| compound | space group | case | theory | remark | largest atomic spin magnetic moment [Bohr magnetons] |
|---|---|---|---|---|---|
| CsRbTeF6 | P3 | neutral Li interstitial, 27-atom cell | HSE06 | doubtful | 0.246 |